Simulation summary

* cluster of 3 Ni atoms on α-cristobalite SiO₂(101) terminated by 2.4 OSi(CH3)3 and 2.4 OH groups per square nanometer, putative global minimum, unreacted with the surface: rev-vdW-DF2 (remark: the same calculation in r2SCAN+rVV10 missed its lab check; an atom lies within the surface; rests on an intact structure that is metastable against reacting with the surface) formation energy per atom relative to the bulk metal 2.42 eV